Q: What does PW6B95-D3(BJ)//ωB97X-D3(BJ) give for the gas-phase ligand-exchange reaction MoH(O)₂F + SiH₄ → MoH₂(O)₂ + SiH₃F (remark: not checked against measurements)?
A: The ΔH‡ (298 K, singlet path, vs. separated reactants) is 56.5 kJ mol⁻¹.

Task: estimate the r2SCAN+rVV10 result for the reaction Mg-O + H2 → Mg-H + H-O of one molecule with one Mg-O bond in amorphous MgSiO3 (at one 2.02 Å bond picked for a low product, with the attacked Mg bonded to 5 O, and the leaving O to 1 Si and 2 Mg at angles of 91° and 137° to the bond) (remark: this method missed its lab check on reaction energies; a learned potential made the glass; other bonds change too; the search is unsure in glasses with a metal; counted from a lower form of the glass).
Answer: Gibbs free energy of reaction at 25 °C with each gas at 1 bar 1.15 eV, Gibbs free energy of reaction at 400 °C with each gas at 1 bar 1.66 eV and Gibbs free energy of reaction at 900 °C with each gas at 1 bar 2.34 eV

Task: estimate the DD-r2SCAN result for Si on Al's site next to a vacancy of N in wurtzite AlN (P63mc) (net spin 0 μB at charge 0 and 1 μB at charge -1) (remark: a lower electronic state was found; such values missed their lab check).
Answer: E_em^vert (e⁻ capture, initial q = 0) 0.58 eV, vertical electron photoionization energy of the defect in charge state -1 2.26 eV, vertical emission energy for recombination of a valence band hole with the defect in charge state -1 4.39 eV and vertical excitation energy from the VBM to the defect level, initial charge state 0 6.07 eV

Task: estimate the r2SCAN+rVV10 result for the reaction Cl* + H* → HCl(g) (recombinative desorption) at two bonded surface atoms (Ga-Cl and P-H) on (110) surface of GaP, otherwise clean (in-plane supercell area of 1.25 nm²) (remark: its k-points omit Γ, so the gap may be too wide).
Answer: theoretical pre-reaction bandgap of the thin slab with surface states included 1.91 eV, theoretical gap between the highest occupied and lowest unoccupied levels of the thin slab at the transition state (surface states included) 1.94 eV and theoretical thin-slab band gap including surface states after the reaction and removal of any gaseous product 1.88 eV

Task: estimate the r2SCAN on HSE06 geometries result for Ge at the Ga position paired with Ti at the Ga position in monoclinic Ga₂O₃ (charge +1, spin 1/2, on the Ga site with 4 O at a mean 1.84 Å and the Ga site with 6 O at a mean 2.00 Å, about C1 symmetry, nucleus: Ga with 4 O at 1.82 to 1.88 Å, 3.32 Å from the atom with the most spin).
Answer: ⁶⁹Ga quadrupolar coupling constant C_Q 23.7 MHz and site spin magnetisation (Voronoi-cell integration) 0.004 electrons

Q: What does HSE06 ΔSCF on r2SCAN+rVV10 geometries give for a Si atom (bonded to N and 3 C) of intact adsorbed SiMe3(NMe2) on monoclinic HfO₂ with a fluorinated (001) face carrying bridging fluorine at an areal density of 7.6 nm⁻² (at a coverage of 0.95/nm²) (remark: not checked against measurements; one of several forms of this termination; the surface is metastable, as it has a lower form)?
A: The Si 2p3/2 core-level shift relative to Si bonded to N and 3 C in gas-phase SiMe3(NMe2) is 0.51 eV.

Q: What does rev-vdW-DF2 give for the band of the Al-O stretch of O bonded to Al, C and Ga (mixed with the skeletal bend at O bonded to Al, C and Ga; one mode per cell) at the reacting site after the step O-AlMe(OiPr)* + H2O → O-Al(OH)(OiPr)* + CH4 (earlier: AlMe2(OiPr) monomer binds at O-H and loses Me as CH4) on a-InGaZnO₄ terminated by OH at an areal density of 6.9 nm⁻² (in-plane cell area of 1.2 nm²) (remark: one small patch, and a learned potential made the glass; the product may have lower forms)?
A: The ⟨d⟩ of the stretching bonds is 1.852 Å.

Q: What does RPBE on r2SCAN geometries give for Os at the B position in B2 Ti1 (P6/mmm) (rich limits from the elemental reference phases or the onset of spontaneous vacancy formation, neglecting secondary compound phases) (remark: not checked against measurements; may not be converged with the cell's size)?
A: The heat of solution of bulk osmium at the Ti-rich limit is 6.33 eV and the heat of solution of bulk osmium at the B-rich limit is 7.88 eV.

Q: What does r2SCAN+rVV10 give for diamond(111), with one H on each top C atom, after adsorbing 9.1 O per nm² (surface area of 0.88 nm² per cell) (remark: this method missed its lab check on level shifts)?
A: The ΔV_vac relative to the unmodified surface, referenced to the bulk-like potential in the slab interior is 1.20 eV.

Q: What does r²SCAN give for substitutional C on an O site with added H near the amorphous HfO₂/amorphous InGaZnO₄ interface (3.7 Å deep in a-InGaZnO₄, measured from interface 2) (remark: one site in one model; includes a wider rearrangement of the stack; an unsure charge correction; the passivant doesn't stay bonded at the defect; its depth differs with its charge; not checked against measurements)?
A: The defect passivation energy, H₂ molecule reference, mid-gap Fermi level of amorphous InGaZnO₄ (negative = energy released) is -1.03 eV.

Task: estimate the r2SCAN+rVV10 result for an unsupported (011) nanosheet comprising 10 cationic layers of orthorhombic Pca21-ZrO₂ (polar axis along c, clean surfaces) (remark: not checked against measurements; it may have no barrier to the lower form; only metastable; the k-mesh can miss a band edge).
Answer: EA (bulk band edge, positive polar face) 1.05 eV and electron affinity from the bulk CBM at the negative polar surface 2.99 eV

Q: What does optB88-vdW on rev-vdW-DF2 geometries give for an ordered monolayer of the carboxylic acid C9H18O2 (R-COOH → RCOO* + ½ H2, R = octyl) on clean Ta-terminated θ-TaN(0001) (3.84 molecules/nm², 2 per cell) (remark: not checked against measurements; noisy by about 0.05 eV)?
A: The work function of the bare surface is 5.26 eV.

Task: estimate the HSE result for substitutional N on an O site near the amorphous Al₂O₃/amorphous In₃GaZn₂O₈ interface (0.1 Å into the amorphous In3GaZn2O8 from interface 1, at a site bonded to 1 Al + 1 Ga + 1 In, Fermi level at the VBM of amorphous In3GaZn2O8, against N2 molecules and O2 molecules) (remark: one site in one model; includes a wider rearrangement of the stack; an unsure charge correction; its depth differs with its charge; not checked against measurements).
Answer: ΔE_f, charge state +3 -1.88 eV

Task: estimate the HSE result for N at the O position paired with a Li interstitial in zincite (ZnO) (charge +1, spin 1/2, about Cs symmetry, nucleus: Zn with 3 O at 1.97 to 2.00 Å and 1 N at 1.98 Å, 1.98 Å from the atom with the most spin) (remark: the isotropic part lacks core polarization).
Answer: isotropic hyperfine coupling constant of ⁶⁷Zn -10.2 MHz and axial hyperfine parameter b(⁶⁷Zn) (where A∥ = a + 2b) 3.62 MHz

Task: estimate the r2SCAN on r2SCAN+rVV10 geometries result for a Zr atom (in Cl2Zr; bonded to 2 Cl, and to 3 N of the surface) of reacted ZrCl4 (split into Cl2Zr (on N and Si) and 2 × Cl (on Si)) on bare (101̄0)-oriented β-Si₃N₄ surface (at a coverage of 0.76/nm²) (remark: other products may be lower; less sure, as electrons probably drifted into a level that the hole pulls down).
Answer: net Bader charge of the core-ionized zirconium atom, core-hole charge included 2.12 e and extra electrons in the adsorbate's Bader volumes with the core hole relative to the ground state (overestimate of charge transfer) 0.92

Q: What does r2SCAN+rVV10//rev-vdW-DF2 give for the reaction Al(N(CH3)2)2* + ZrCpCl3* → Al(N(CH3)2)2Cl* + ZrCpCl2* on Al-terminated D023-ZrAl3(110) (remark: the same calculation in rev-vdW-DF2 missed its lab check)?
A: The E_a relative to separately adsorbed reactants is 0.41 eV.

Q: What does r2SCAN+rVV10 give for the reaction SiH4 → SiH3* + H* (dissociative adsorption) on adsorbate-free Ti(0001) (A = 1.19 nm² per surface cell) (remark: not checked against measurements; other bonds change too; r2SCAN+rVV10's magnetism here may be an artefact)?
A: The reaction energy ΔE, separated reactants → product is -4.57 eV.

Task: estimate the HSE06 ΔSCF on r2SCAN+rVV10 geometries result for a C atom (in C5H7O2; bonded to 3 H and C; one of 2 alike) of reacted acetylacetone (enol) (split into C5H7O2 (on In) and H (on O)) on fluorinated (111) face of bixbyite-structured In₂O₃ carrying 3.4 bridging fluorine atoms per square nanometer (at a coverage of 0.56/nm²) (remark: its lab check passed, but had no case like this; other products may be lower).
Answer: C 1s binding energy (referenced to the vacuum level of the adsorbate-free surface, calibrated to one measured line) 290.27 eV

Task: estimate the rev-vdW-DF2 result for CH₃CCH* on Al-terminated NiAl(100) (remark: this method missed its lab check on binding energies).
Answer: harmonic Gibbs free energy of adsorption at 10 Pa and 200 °C -1.58 eV, harmonic Gibbs free energy of adsorption at 10 Pa and 300 °C -1.31 eV and harmonic Gibbs free energy of adsorption at 10 Pa and 400 °C -1.04 eV

Task: estimate the r2SCAN+rVV10 result for the ligand transfer F* + AlCl2(CH3) → Cl* + AlFCl(CH3), which hands Cl to a top Al atom (originally bonded to 2 O and 2 F) on fluorinated α-Al2O3(0001), with 10.2 F per nm² (1.37 nm² cell) (remark: the starting site has a lower form).
Answer: d(Cl–Al) of the new bond in the product 2.06 Å

Task: estimate the HISS result for a V_O–F pair near the SiO₂/GaN heterointerface on the polar faces (SiO₂/GaN interface #2 (N-polar, (0001̄)), 1.4 Å on the amorphous SiO₂ side) (remark: one site in one model; includes a wider rearrangement of the stack; not checked against measurements).
Answer: fluorine binding energy referenced to the free atom (Fermi energy at the GaN valence-band maximum, positive if favourable) 2.46 eV and F binding energy relative to the gas-phase atom (positive when bound, E_F midway between the VBM and CBM of GaN) 4.49 eV

Task: estimate the r2SCAN+rVV10 result for polar o-HfO₂ with 12.5% of the cations replaced by Cr and 3.12% of the O sites left vacant as compensation (0 GPa, one Hf₂₈Cr₄O₆₂ quasirandom supercell, lowest of the unconstrained ferroelectric switching paths found, 32 formula units) (remark: not checked against measurements; may not be the barrier out of the starting state; the saddle is unconfirmed; may be too low).
Answer: transition-state energy for polarization switching, relative to the initial polar state 58.9 meV per formula unit

Task: estimate the HSE06 on r2SCAN geometries result for an In atom (neighbours O at 2.15, 2.15, 2.16, 2.27 and 2.32 Å; nearest metal Ga at 3.07 Å; 2.19 Å from the defect) with the most spin in its sphere at an O vacancy with one H 2.0 Å away (charge 0; as H on metal; the missing O was bonded to 2 In and 2 Zn; the metals nearest to the vacant site are In at 2.1 Å, In at 2.2 Å, Zn at 2.2 Å, Zn at 2.4 Å and Zn at 3.4 Å) in amorphous oxide with a metal composition of In:Ga:Zn = 2:1:1 (remark: not checked against measurements; a learned potential made the glass; it may ionize in a larger cell; this method's Ga and In couplings were 30 to 70% too small in two measured radicals; the isotropic part lacks core polarization; this form is never the stable one in HSE06).
Answer: isotropic ¹¹⁵In HFCC 2350 MHz, smallest-magnitude principal value of the ¹¹⁵In hyperfine tensor 2301 MHz, ¹¹⁵In hyperfine coupling tensor principal component (intermediate in magnitude) 2303 MHz and largest-magnitude principal value of the ¹¹⁵In hyperfine tensor 2445 MHz

Task: estimate the r²SCAN result for an O atom (bonded to 1 In and 2 Zn; 2.83 Å from the defect) at an O vacancy holding one H (charge -1; as H on metal; the missing O was bonded to 3 In and 1 Ga; nearest metals In at 2.2 Å, In at 2.6 Å, Ga at 2.7 Å, In at 2.8 Å and In at 3.3 Å) in amorphous oxide with a metal composition of In:Ga:Zn = 5:1:6 (remark: not checked against measurements; a learned potential made the glass; it may ionize in a larger cell; metals trap two of the electrons, and in HSE06 such forms are almost never as stable as charge +1; without the cell's charged background, about 0.2 eV higher per unit of positive charge; with the core hole its sign may differ).
Answer: initial-state O 1s binding energy relative to the average for oxygen in the defect-free film -0.44 eV and O 1s binding energy shift in the initial-state approximation, relative to the same atom without the defect 0.10 eV